{"compound": "monoclinic zirconia", "system": "osmium substituting for zirconium (OsZr), charge +1, spin 3/2, about C1 symmetry, nucleus: Zr with 7 O at 2.04 to 2.25 Å, 3.22 Å from the atom with the most spin", "method": "r2SCAN on HSE06 geometries", "remark": "not checked against measurements; the sign means little, as η is near 1", "CQ(⁹¹Zr) [MHz]": -18.2}